Task: estimate the SevenNet-0+D3(BJ) (machine-learned potential) result for cubic CdCsCl3 (+4.5% (001) biaxial strain).
Answer: lowest zone-centre optic mode frequency (negative when imaginary) -36.09 cm⁻¹

Task: estimate the DFT (PBEsol) result for AlZnPd3Ca (P2/m) (same cell size and shape as CaNi3ZnAl).
Answer: lowest zone-centre optic mode frequency (negative when imaginary) 41.48 cm⁻¹

Task: estimate the PET-MAD-S 1.6 (machine-learned potential) result for Na2Mg2PBi (P4mm).
Answer: lowest zone-centre optic mode frequency (negative when imaginary) 67.92 cm⁻¹

Task: estimate the vdW-DF2 result for La3ZnO (Pm-3m).
Answer: lowest zone-centre optic mode frequency (negative when imaginary) 83.23 cm⁻¹